the dissociation step H2(a) → 2 H(a) over Ru(0001) with an adlayer of 5.9 C2H5 per nm² (slab cell with a surface area of 1.02 nm²) was studied in harmonic transition-state theory on r2SCAN+rVV10//rev-vdW-DF2 (remark: the same calculation in rev-vdW-DF2 missed its lab check on clean surfaces' barriers; no saddle, as the path falls straight to the products), where its 300 °C reverse rate constant per site at unit coverages, log10(k/s⁻¹) equals 4.3. the reaction Rh(C2H4)2(Cp)* + O* → Rh(C2H4)2* + cyclo[CH(O)CHCHCHCH]* on Rh(100) was studied in harmonic transition-state theory on r2SCAN+rVV10//rev-vdW-DF2 (remark: the same calculation in rev-vdW-DF2 missed its lab check on barriers; the saddle is only one stage's, and another may be higher; DFT didn't follow the whole path), where its 300 °C reverse rate constant per site at unit coverages, log10(k/s⁻¹) equals -2.4.